Simulation summary

| crystal | space group | functional | bulk modulus B [GPa] |
|---|---|---|---|
| Ru6RhAl7 | P4/mmm | PET-OMat-S (machine-learned potential) | 194 |